First-principles data

r2SCAN+rVV10 gives a surface Zr atom (bonded to 7 O, and to F of the adsorbate; 1.2 Å below the adsorbate-free surface's top heavy atom) beside intact adsorbed hexafluorobutadiene on hydroxylated (-111) surface of monoclinic ZrO2 with 4.5 bridging OH groups per nm² (0.75 nm⁻² coverage) a minimum Zr–O bond length of 2.05 Å, a longest Zr-O bond distance of 2.63 Å and a Zr(surface)-F(adsorbate) bond distance of 2.39 Å.